DFT results

crystal	system	functional	remark	instantaneous restoring force experienced by the OSiF₂(OH) moiety at time 134.36 fs [eV/Å]	instantaneous restoring force experienced by the OSiF₂(OH) moiety at time 166.43 fs [eV/Å]	instantaneous restoring force experienced by the OSiF₂(OH) moiety at time 203.07 fs [eV/Å]
amorphous SiO₂ bearing free OH, reconstructed and then loaded with 5.5 HF per square nanometre	recoil ejection of OSiF2(OH) from the surface, 14.4 eV center-of-mass recoil of OSiF₂(OH) along the outward normal, with its O atom 2.54 Å below the highest atom and 1 O-Si bond to the substrate, cell area 1.45 nm², T = 0 K, one trajectory	r²SCAN molecular dynamics	a learned potential made the glass	0.19	0.45	0.16